First-principles data

With hybrid DFT (HSE06), we obtain for an O vacancy plus added NH near the interface between amorphous Al$_2$O$_3$ and the amorphous In$_3$GaZn$_2$O$_8$ beneath it (distance from interface 1 into the amorphous In$_3$GaZn$_2$O$_8$: 0.4 Å) (remark: one site in one model) a net spin moment (charge state +4) of 0.00 μB.